Q: What does r2SCAN+D3(BJ) give for a two-dimensional crystal of monoclinic Nb<sub>2</sub>Mo<sub>3</sub>S<sub>7</sub>Se<sub>3</sub> in #8 (1-layer slab)?
A: The ΔH<sub>f</sub> is -0.97 eV/atom.

Q: What does PBEsol give for cubic Ta<sub>4</sub>GaSe<sub>4</sub>S<sub>4</sub> in #216?
A: The ΔH<sub>f</sub> is -0.94 eV/atom.

Task: estimate the rVV10 result for monoclinic Hf<sub>3</sub>Zr<sub>2</sub>Se<sub>10</sub> in #12.
Answer: ΔH<sub>f</sub> -1.29 eV/atom

Task: estimate the rVV10 result for a sheet of Hf2ZrSn2S10 in Cm (1 layer).
Answer: ΔH<sub>f</sub> -1.09 eV/atom

Task: estimate the rVV10 result for monoclinic Mo<sub>2</sub>S<sub>2</sub>SeTe in #6.
Answer: ΔH<sub>f</sub> -0.66 eV/atom

Task: estimate the LDA result for tetragonal HfMoN in #129 (remark: doubtful: it includes the strain energy of another functional's geometry).
Answer: ΔH<sub>f</sub> -1.45 eV/atom

Q: What does SevenNet-0 (machine-learned potential) give for orthorhombic BaMgO<sub>2</sub> in #62?
A: The ΔH<sub>f</sub> is -2.56 eV/atom.

Task: estimate the r²SCAN result for Sn4SiGe3 in P3m1.
Answer: ΔH<sub>f</sub> 0.06 eV/atom